First-principles data

DFT-HSE06 run on lead(II) sulfide [Cmcm, #63], at 2 GPa (remark: doubtful) finished: optical constant k at λ = 589 nm = 0.317
DFT-r2SCAN run on V3Cr4 [R-3], at 5 GPa finished: lattice constant a = 10.71 angstrom, c lattice constant = 4.964 angstrom, density = 7.285 g cm⁻³, average distance from each atom to its closest neighbor = 2.464 angstrom, d_min(Cr–first shell) = 2.459 angstrom, first-shell Cr bond distance (max.) = 2.505 angstrom
DFT-PBEsol run on Mn1 Ni1 Rh1 Ta1 [I-4m2, #119], +1.5% uniaxial strain along [001] finished: lattice constant a = 3.713 angstrom, c lattice constant = 7.664 angstrom, density = 12.49 g cm⁻³, average distance from each atom to its closest neighbor = 2.626 angstrom, d_min(Rh–first shell) = 2.626 angstrom, first-shell Rh bond distance (max.) = 2.668 angstrom
r²SCAN+D3(BJ) run on C6H6N2O5 [P21/c, #14], at 4 GPa finished: calculated minimum direct band gap = 2.920 eV
rev-vdW-DF2 run on Ge1 S3 Tl1 [P-31m, #162] finished: ΔEf = -0.28 eV atom⁻¹
DFT-PBEsol run on Al1 O3 Ru1 [Pm-3m, #221] finished: real refractive index (193 nm) = 1.923
PET-OMat-S (machine-learned potential) run on Cu3Ag3Sn2In2 [Pm] finished: volume per atom = 19.3 A^3/atom
DFT-PBEsol run on Au1 Lu1 O2 [R-3m, #166] finished: volume per atom = 15.4 A^3/atom
DFT-PBEsol run on Cr1 Ni9 Sc2 [P4/mmm, #123] finished: magnetic moment per atom = 0.07 Bohr magnetons per atom
PET-OMat-S (machine-learned potential) run on Mg1 Si1 Zn1 [P63/mmc, #194] (remark: without LO-TO splitting) finished: highest-frequency Γ mode without LO–TO splitting = 352 cm^-1
PET-OMAD-S (machine-learned potential) run on Mo2 Ru5 [R-3m, #166] finished: Hill shear modulus = 128.4 GPa, Young's modulus E in the Hill approximation = 336.4 GPa, elastic stiffness c11 = 496.0 GPa, elastic stiffness c12 = 212.3 GPa, elastic stiffness c13 = 170.2 GPa, elastic stiffness c33 = 557.4 GPa
r²SCAN-L run on RhPt3 [Pm-3m], +2.4% biaxial strain in the (001) plane, other dimensions held finished: density of states within about 0.2 eV of the Fermi energy = 2.007 states/eV per atom, mean Fermi speed = 3.030 10⁵ m/s, E_strained − E_unstrained = 26.06 meV per atom, average in-plane normal stress (+ tensile, − compressive) = 10.89 GPa
DFT-HSE06 run on Al1 Mg1 Sc1 Te4 [I-4, #82], -0.5% uniaxial strain along [110] finished: calculated band-gap energy = 2.13 eV
r²SCAN+D3(BJ) run on As1 Ca1 I1 Zn1 [R-3m, #166] finished: calculated minimum direct band gap = 1.059 eV
HSE12s run on V5 Zr1 [Cmmm, #65] (remark: doubtful: it relaxed to a cell whose proportions differ from the given one's by over 8%) finished: volume per atom = 14.7 A^3/atom
PET-MAD-S 1.6 (machine-learned potential) run on Cd1 Ir2 Mo1 [P4/mmm, #123] finished: bulk modulus B0 = 197 GPa
N12 run on Ga1 Li2 Mn1 Se4 [P2/m, #10], spins alternating (010) planes finished: density of states within about 0.4 eV of the Fermi energy = 0.446 states/eV per atom, maximum atom-resolved spin moment = 3.052 μ_B
DFT-r2SCAN run on YCuSi [P4/nmm], at 3 GPa finished: change in cell volume = -2.791 %
DFT-r2SCAN run on Ga3 Sc5 [P4/mmm, #123] finished: calculated band-gap energy = 0.00 eV
optB88-vdW run on kotulskite (PdTe) [P63/mmc], +1.5% shear strain between [1-100] and [0001] finished: lowest zone-center optical phonon frequency (negative if imaginary) = 69.83 cm^-1
rVV10 run on C10H8N2O2 [P21/c, #14] finished: volume per atom = 9.7 A^3/atom
r²SCAN-L run on delafossite ScCuO2 [R-3m, #166], +1.5% biaxial strain in the (0001) plane finished: E_strained − E_unstrained = 3.027 meV per atom, average in-plane normal stress (+ tensile, − compressive) = 3.196 GPa
PET-MAD-S 1.6 (machine-learned potential) run on F8 Tl1 V1 [Amm2, #38] finished: volume per atom = 13.3 A^3/atom
SOGGA run on rhombohedral Al4C3 [R-3m], +3.38% shear strain between [0001] and [11-20] (remark: doubtful) finished: average electron effective mass = 0.35 mₑ
DFT-HSE06 run on Cd1 Fe3 O4 [R-3m, #166] finished: magnetic moment per atom = 0.00 Bohr magnetons per atom
DFT-PBEsol run on Nb3TaRu4 [P4/mmm] finished: calculated band-gap energy = 0.00 eV
HISS run on L12 TiIr3 [Pm-3m] finished: calculated band-gap energy = 0.00 eV
DFT-r2SCAN run on PbGeTeO6 [P-6c2], on the lattice of BaGeTeO6 finished: average electron effective mass = 0.38 mₑ
rVV10 run on Fe2 Ni9 Pb1 [P4/mmm, #123] finished: density of states within about 0.4 eV of the Fermi energy = 0.861 states/eV per atom, spin polarization near the Fermi level = -45.88 %, maximum atom-resolved spin moment = 2.939 μ_B, orbital magnetic moment μL of the most magnetic species = 0.065 μ_B
DFT-PBEsol run on Ti8Ge [I4/mmm], +2% uniaxial strain along [110] finished: density of states within about 0.2 eV of the Fermi energy = 1.228 states/eV per atom, E_strained − E_unstrained = 1.821 meV per atom, uniaxial stress σ (positive in tension) = 1.737 GPa
SCAN run on Ag3POSe3 [Cm] (remark: doubtful: it includes the strain energy of another functional's geometry) finished: ΔEf = -0.39 eV atom⁻¹
PET-MAD-S 1.6 (machine-learned potential) run on Ba2 Ga1 O6 Sb1 [Fm-3m, #225] finished: lowest zone-center optical phonon frequency (negative if imaginary) = 132.4 cm^-1